Simulation summary

Ti₂VMo₅ (I4/mmm), vanadium-site niobium, 1 in 4 / vdW-DF2 (remark: doubtful: it includes the strain energy of another functional's geometry) / energy of substitution -0.08 eV
Hf4Nb2Al3C3 (C2/c), In substituting for Al (site 2 of 2), 1 in 6 / DFT (LDA) (remark: doubtful: it includes the strain energy of another functional's geometry) / energy of substitution 0.04 eV